Simulation summary

formula  space group  system  method  volume [Å3/atom]
InGaS2  P21/m  -  r2SCAN+SOC  28.2
Al5AgSe8  F-43m  -  PET-MAD-S 1.6 (machine-learned potential)  21.9
Cu2CdSiS2Te2  C2, #5  ε_[001] = +1%, uniaxial  GGA-PBEsol  22.7
Mg2AgAlS4  I-42m, #121  -  r2SCAN meta-GGA  22.0